{"compound": "monoclinic Pb2O3 (lead oxide)", "space_group": "P21/c", "method": "PBEsol", "bulk modulus [GPa]": 77}
{"compound": "Zr2Cr4Si5", "space_group": "Ibam", "method": "r²SCAN", "bulk modulus [GPa]": 125}